Computed values

monoclinic ZrTi$_{2}$Sn$_{2}$S$_{10}$ (space group C2/m)
functional: SOGGA
average electron effective mass: 0.58 m_e

Ti2PSe2 (space group R-3m)
functional: r²SCAN+rVV10
DOS near E$_{F}$ (about ±0.2 eV): 0.398 states/eV per atom

tetragonal GaAl$_{3}$N$_{4}$ (space group P-4m2), neutral vacant nitrogen site (next to 2 Al and 2 Ga), periodic cell with 32 atoms
functional: r²SCAN+rVV10
remark: doubtful
total magnetic moment per cell: 0.500 μ_B
maximum atom-resolved spin moment: 0.019 μ_B

tetragonal HgZn$_{5}$Te$_{6}$ (space group P-4m2), neutral vacant tellurium site (site 2 of 3), periodic cell with 24 atoms
functional: DD-r²SCANH
calculated largest energy gap near the Fermi level: 1.751 eV
calculated HOMO-LUMO energy gap ΔE$_{HL}$: 1.751 eV

orthorhombic Mg$_{3}$ZnO$_{4}$(100) surface (space group Imm2), 7.0 Å thick film
functional: PBEsol
valence band maximum below the vacuum level: 5.2 eV

orthorhombic HfTiNi$_{2}$Si$_{2}$ (space group Pmn2$_{1}$), neutral vacant hafnium site, periodic cell with 24 atoms
functional: SOGGA
DOS near E$_{F}$ (about ±0.4 eV): 0.684 states/eV per atom

orthorhombic Cd$_{2}$HgSe$_{2}$Te (space group Imm2), sulfur substitutional on tellurium, sublattice concentration 1/5
functional: PBEsol
substitution energy E$_{sub}$: -0.3 eV

hexagonal HfPdNiAl(10-10) surface (space group P6$_{3}$mc), 10.8 Å thick film
functional: r2SCAN
surface energy per unit area: 2.4 J/m²

monoclinic In$_{2}$Ga$_{2}$AlP$_{4}$Sb (space group Pm)
functional: MS0
remark: doubtful: it includes the strain energy of another functional's geometry
In$_{4}$AlP$_{4}$Sb–Ga$_{4}$AlP$_{4}$Sb mixing energy (R3m endmembers as reference): 15.74 meV per atom

monoclinic Ni$_{2}$GaS$_{3}$ (space group Cc)
functional: PBEsol
θ$_{D}$ from elastic constants: 287.2 K

tetragonal CmCdO$_{2}$ (space group P4/mmm)
functional: r2SCAN
volume per atom: 15 Å3/atom

monoclinic Ca$_{2}$CrTaO$_{6}$ (space group C2/m), neutral chromium on the calcium site, relative to the pure elements, supercell of 40 atoms
functional: SOGGA11
remark: not the ground state; doubtful: it includes the strain energy of another functional's geometry
formation energy: 4.2 eV